α-phase Al2O3(0001) surface after hydroxylation, with an areal density of bridging OH of 15.3 nm⁻², reaction O-H* + V(NMe2)4 → O-V(NMe2)3* + HNMe2 (first ligand exchange), 1.37 nm² surface cell by r2SCAN+rVV10 → Bader atomic charge Q(H) of the reacting atom in the transition-state structure 0.50 e, Bader atomic charge Q(V) of the reacting atom in the transition-state structure 1.89 e, Bader atomic charge Q(N) of the reacting atom in the transition-state structure -1.16 e